PtSeS/WTeSe bilayer; r2SCAN+rVV10 with HSE06 band edges; conduction band offset (PtSeS relative to WTeSe): -0.620 eV
PtSTe/HfSeS bilayer; r2SCAN+rVV10 with HSE06 band edges; conduction band offset (PtSTe relative to HfSeS): 0.867 eV